Simulation summary

crystal; case; theory; remark; ¹¹⁹Sn isotropic hyperfine parameter [MHz]; anisotropic ¹¹⁹Sn hyperfine coupling constant b (A∥ = a + 2b) [MHz]
tetragonal rutile tin dioxide; Pd_Sn, charge +1, spin 1/2, about C2v symmetry, nucleus: Sn with 6 O at 2.06 to 2.09 Å, 4.87 Å from the atom with the most spin, mean of 4 alike; DD-PBE0 on HSE06 geometries; the isotropic part lacks core polarization; 11.5; -0.45